Computed values

Crystal  Symmetry  Theory  Band gap of the paramagnetic state from DMFT [eV]  Maximum root-mean-square z component of the instantaneous local moment in DMFT [μ_B]  Maximum persistent local magnetic moment along one axis in the paramagnetic state (DMFT) [μ_B]
tetragonal Sr3Lu2Fe2Nb2As2N6S  I4mm  r2SCAN+DMFT at 600 K with a fixed double counting, paramagnetic  0.0  2.12  1.04